First-principles data

At the r²SCAN+rVV10 level, AgBr₆Hg₂Pa (space group No. 164) shows a distance to the next valence band of 0.00 eV.
According to r²SCAN+rVV10, BrH₂Sc (space group No. 166) has a distance to the next valence band of 2.22 eV.